1. a Si dangling bond (backed by two Si and one O) near the interface of SiO2 on Si0.75Ge0.25(001) strained to Si, 0.7 Å into the Si0.75Ge0.25 from interface 2, total charge -1, reaction: Si-H + H in a bond of the channel → bare Si + H2: HISS + transition-state theory with a kT/h prefactor (remark: one path at one site in one model; the bonds that change differ from those named; the products have a lower arrangement; the same calculation in HSE06 missed its lab check) log10 of the zero-point-corrected reverse rate per second (at 125 °C) 10.9, log10 of the zero-point-corrected reverse rate per second (at 400 °C) 12.0
2. HfO$_{2}$ (001) facet (monoclinic, aminated, bridging NH$_{2}$ density 3.8 nm⁻², bridging OH density 3.8 nm⁻²) after an areal HCl uptake of 5.7 nm⁻², cell area 1.05 nm²: r2SCAN+rVV10 (remark: a rebuilt layer, which a real surface needn't reach; the starting surface has a lower form) mean Bader charge before the modification (surface O bonded to 1 H of the added atoms) -1.29 e, mean Bader charge after the modification (surface O bonded to 1 H of the added atoms) -1.31 e, mean length of the intact back bonds to Hf before the modification (surface O bonded to 1 H of the added atoms) 1.999 Å, mean length of the intact back bonds to Hf after the modification (surface O bonded to 1 H of the added atoms) 2.073 Å
3. an adlayer of atomic Cl on Rh(111), 1.01 nm² cell: rev-vdW-DF2 (remark: a forced packing, past saturation) work function (12.9 per nm²) 5.76 eV, mean Bader charge per adsorbate (12.9 per nm²) -0.25 e
4. loss of one H atom from adsorbed CH$_{3}$OH to the surface, forming CH$_{2}$OH* and H*, on Si-terminated NiSi$_{2}$(111): r2SCAN+rVV10//rev-vdW-DF2 (remark: not checked against measurements) reaction energy (each species adsorbed separately) -0.28 eV
5. cubic Al (#225), suspended 1.28 nm diameter [110]-oriented nanowire, 23 atoms/cell: r2SCAN mean change in bond length on relaxing from the ideal cut -0.5 %, largest distance between nuclei across the wire 12.2 Å
6. In-Zn-O in the amorphous phase (In:Zn at. ratio 5:1), O atom (bonded to 4 In; 3.49 Å from the defect) at interstitial H (charge -1; as H on metal; nearest metals Zn at 1.6 Å, In at 1.9 Å, In at 2.9 Å, Zn at 3.1 Å and In at 3.5 Å): r2SCAN (remark: such values missed their lab check; a learned potential made the glass; usually not the lowest form at this charge) quadrupole coupling C_Q of ¹⁷O 1.39 MHz, field-gradient asymmetry η 0.09
7. isolated neutral Si–I diatomic system, collision: head-on, energy: CM frame, electronic state: lowest found: scalar-relativistic Hartree-Fock (remark: not checked against measurements) distance of closest approach (at 1000 eV) 0.563 Å, distance of closest approach (at 3000 eV) 0.3773 Å
8. tetragonal (P42/nmc) ZrO$_{2}$:Co with Co at a cation-site fraction of 3.12% and compensating V_O at an O-site fraction of 1.56%, unstressed, disorder represented by a single Zr$_{31}$CoO$_{63}$ quasirandom cell: r2SCAN (remark: not checked against measurements) shortest edge of the pseudocubic cell 5.092 Å, middle edge of the pseudocubic cell 5.092 Å, longest edge of the pseudocubic cell 5.212 Å
9. amorphous In-Ga-Zn oxide (In:Ga:Zn = 1:3:6), O atom (neighbours Ga at 1.85 Å (which has 4 O), Ga at 1.85 Å (4 O), Zn at 2.02 Å (3 O); 3.46 Å from the defect) at an O vacancy (charge 0; the missing O was bonded to 1 Ga and 2 Zn; nearest metals Ga at 1.5 Å, Zn at 1.6 Å, Zn at 2.6 Å, Ga at 2.9 Å and Zn at 3.7 Å): r2SCAN with a full core hole (remark: such values missed their lab check; a learned potential made the glass; includes a lasting rearrangement of the glass) shift of the onset of the O K-edge absorption (relative to the same atom without the defect) -0.71 eV, shift of the centroid of the O K-edge absorption (relative to the same atom without the defect) 0.18 eV
10. Ru(0001), with a quarter layer of O in hcp hollows (2×2), Cl atom (bonded to 3 Ru of the surface) of reacted SOCl2 (split into OS (on Ru) and 2 × Cl (on Ru)), coverage 0.99 per nm²: RPBE ΔSCF on r2SCAN+rVV10 geometries (remark: not checked against measurements; other products may be lower) core-level Cl 2p3/2 binding-energy shift (relative to Cl bonded to S in gaseous SOCl2, after adding the adsorbate-free surface's work function) -2.80 eV
11. reactant complex of the gas-phase abstraction Ru(cymene)(chd) + H → Ru(cyclo[C(C(CH3)2)CHCHC(CH3)CHCH])(chd) + H2, doublet; chd: 1,3-cyclohexadiene, cymene: p-cymene: ωB97X-D3(BJ) C-H distance (bond that the reaction breaks) 1.10 Å, C-H Mayer bond order (bond that the reaction breaks) 0.93, H-H distance (bond that the reaction forms) 3.94 Å, H-H Mayer bond order (bond that the reaction forms) 0.00
12. interstitial O in a stack of amorphous ZrO2 between Pt(111) electrodes, 1.1 Å from the electrode's outer plane at interface 1, 9.9×10¹³ per cm²: PBEsol (remark: one site in one model) number of Bader electrons that the electrode gains from the defect -0.90, Bader charge of the O atom -0.94 e
13. adsorbed CHCNCH on Al/Co-terminated CoAl(110): r2SCAN+rVV10//rev-vdW-DF2 (remark: the same calculation in rev-vdW-DF2 missed its lab check; the slab's lower magnetic state isn't used) formation energy (against CH4(g), NH3(g) and H2(g)) 4.37 eV
14. reaction 2 RhCp(CO)2(g) + 11 AlH(CH3)2(g) → Rh2Al9(s) + 2 AlCp(g) + 5/2 C2H2(g) + 4 CO(g) + 2 H2(g) + 17 CH4(g): rev-vdW-DF2 (remark: this method missed its lab check, putting depositions too far uphill) electronic reaction energy -9.80 eV, reaction free energy with each gas at 1 bar (200 °C) -15.07 eV, reaction free energy with each gas at 1 bar (300 °C) -16.26 eV, reaction free energy with each gas at 1 bar (400 °C) -17.40 eV
15. α-Al$_{2}$O$_{3}$ (#167), Ge$_\text{Al}$-O$_\text{i}$ associate, charge -1, atom: Al with 7 O at 1.85 to 2.20 Å, 2.1 Å from the defect: r2SCAN Bader charge of Al (ground state) 2.53 e, change in the Bader charge of Al (from the perfect crystal) 0.01 e
16. a free-standing (001) film of 6 cation layers cut from polar orthorhombic (Pca21) ZrO2, polar axis c, in-plane lattice relaxed, with areas as cut, bare, faces named by its polarization as cut: r2SCAN on r2SCAN+rVV10 geometries (remark: not checked against measurements) energy of the crystal that it was cut from relative to the bulk monoclinic (P21/c) phase 50.0 meV per cation
17. Nb-doped m-Hf$_{0.5}$Zr$_{0.5}$O$_{2}$ (space group P21/c), 12.5% Nb and 3.12% charge-compensating vacancies on the cation sites, unstressed, disorder represented by a single Zr$_{14}$Hf$_{13}$Nb$_{4}$O$_{64}$ quasirandom cell: r2SCAN+rVV10 (remark: not checked against measurements) energy relative to the polar Pca21 phase -48.7 meV per formula unit
18. amorphous In-Ga oxide (In:Ga = 1:1), Ga atom (neighbours O at 1.82, 1.88, 1.94, 2.00 and 2.01 Å; nearest metal Ga at 2.99 Å; 2.38 Å from the defect) at interstitial H (charge +1; as a hydroxyl; nearest metals Ga at 2.4 Å, Ga at 2.5 Å, In at 2.5 Å, In at 2.6 Å and Ga at 3.1 Å): r2SCAN ΔSCF (remark: not checked against measurements; a learned potential made the glass; without the cell's charged background, about 0.2 eV higher per unit of positive charge) core-level Ga 2p binding-energy shift (relative to its element's mean in the defect-free film) 0.10 eV
19. amorphous SiO$_{2}$ surface with OH at an areal density of 4.1 nm⁻², C atom (in C6H16NSi; bonded to H, N and 2 C; one of 2 alike) of reacted SiH3(NiPr2) (split into C6H16NSi (on O) and H (on Si)), adsorbed at a surface density of 0.69 × 10¹⁴ per cm²: r2SCAN+rVV10 (remark: one small patch, and a learned potential made the glass; the surface is metastable, as it has a lower form; other products may be lower) bond length C-H 1.10 Å, bond length C-N 1.50 Å, shortest bond length C-C 1.52 Å, longest bond length C-C 1.53 Å, height above the adsorbate-free surface's top heavy atom 0.0 Å
20. InAs, Re$_\text{In}$ defect: DD-RSH-CAM (remark: spin-orbit coupling matters here, and is left out; less sure for a partly filled d or f shell; this method missed its lab check) transition level above valence band (+1/0) 0.39 eV, transition level below conduction band (+1/0) 0.15 eV
21. wurtzite GaN (P63mc), Fe on Ga's site next to a vacancy of Ga, charge -3, spin 5/2, about C1 symmetry, nucleus: Ga with 4 N at 1.86 to 1.98 Å, 3.13 Å from the atom with the most spin: r2SCAN on HSE06 geometries quadrupole coupling eQVzz/h of ⁶⁹Ga -24.9 MHz, net spin on the atom (in its Voronoi cell) 0.023 electrons
22. (001) face of silicon (2×1 structure, rest of the surface covered with H), band of the bend of OH bonded to Ge (one mode per cell) at the reacting site after the step H2O(g) → OH* + H* (at the two atoms of one dimer (bare Ge and bare Ge)), simulation cell of 2.4 nm²: rev-vdW-DF2 (remark: the product may have lower forms) harmonic wavenumber 887 cm-1
23. gas-phase reaction Sn(iPr)(NMe2)3 → Sn(NMe2)3 + iPr: a collision-limit estimate on PBE0-D3(BJ) (remark: not checked against measurements) log10 of an upper bound on the high-pressure rate constant in s⁻¹ (200 °C) -2.9, log10 of an upper bound on the high-pressure rate constant in s⁻¹ (300 °C) 1.2, log10 of an upper bound on the high-pressure rate constant in s⁻¹ (400 °C) 4.1
24. gaseous SnCl3(StBu), name: (tert-butanethiolato)trichlorotin: ωB97M-V//ωB97X-D3(BJ) change in the cation's energy on relaxing from the neutral's geometry -0.41 eV, change in the anion's energy on relaxing from the neutral's geometry -1.22 eV
25. I adsorbed on clean Pt(111), coverage 3.7 nm⁻², cell area 0.80 nm²: r2SCAN+rVV10 (remark: r2SCAN+rVV10's magnetism here may be an artefact) mean Bader charge before the modification (surface Pt bonded to 1 I of the added atoms) -0.05 e, mean Bader charge after the modification (surface Pt bonded to 1 I of the added atoms) -0.03 e, mean length of the intact back bonds to Pt before the modification (surface Pt bonded to 1 I of the added atoms) 2.782 Å, mean length of the intact back bonds to Pt after the modification (surface Pt bonded to 1 I of the added atoms) 2.786 Å
26. adsorbed NH$_{2}$ layer on the Si-terminated (021) surface of C49-phase TiSi$_{2}$ (lattice constants a < c < b), A = 1.36 nm²: rev-vdW-DF2 work function (0.7 per nm²) 4.58 eV, mean Bader charge per adsorbate (0.7 per nm²) -0.71 e, work function (3.7 per nm²) 3.17 eV, mean Bader charge per adsorbate (3.7 per nm²) -0.75 e, work function (5.2 per nm²) 3.14 eV, mean Bader charge per adsorbate (5.2 per nm²) -0.75 e
27. amorphous InGaZnO4 of low density (4.75 g/cm³), In atom (bonded to 5 O; 3.65 Å from the defect) at an O vacancy (charge 0; the missing O was bonded to 1 In, 1 Ga and 1 Zn; nearest metals In at 1.6 Å, Ga at 1.7 Å, Zn at 1.8 Å, In at 3.7 Å and Zn at 4.0 Å): LAK on r2SCAN geometries (remark: such values missed their lab check, which had only other elements; a learned potential made the glass) quadrupole coupling C_Q of ¹¹⁵In -151 MHz
28. Al vacancy on Al/Nb-terminated D022 Al3Nb(112), ideal bulk termination: PBEsol (remark: not checked against measurements; its lowest form is Nb vacancy plus Nb on Al's site) effective formation energy (against the bulk, stoichiometric crystal at 300 °C) 1.46 eV
29. reaction 2 RuCl4(g) + 17 SiH2Cl2(g) → Ru2Si3(s) + 14 SiHCl3(g) + 10 H2(g): ωB97M-V with measured sublimation enthalpies and rev-vdW-DF2's formation energy of the solid (remark: this method missed its lab check) reaction enthalpy at 298 K -16.46 eV
30. gaseous CoBr2, name: cobalt dibromide: ωB97M-V without VV10//ωB97X-D3(BJ) dipole moment 0.00 D
31. gaseous GeEt3⁻, singlet, anion of: triethylgermanium: ωB97X-D3(BJ) zero-point energy 5.269 eV
32. MgO:Be (rock salt, 4 Be_Mg in 16 f.u.), one quasi-random cell, (001) film clamped to the lattice of NbN, space group P1, pseudocubic axes a ≤ b, single domain at 0 K and fixed strain: LDA (remark: not checked against measurements; the rock-salt cell is far from its ideal form; r2SCAN+rVV10 misses the rise in permittivity seen in real (Be,Mg)O films) permittivity between fields of ±1 MV/cm (normal to the film) 9.42, polarization induced by 1 MV/cm (normal to the film, in the stiffer sense) 0.74 μC/cm², energy density stored at 1 MV/cm (normal to the film, in the stiffer sense) 0.37 J/cm³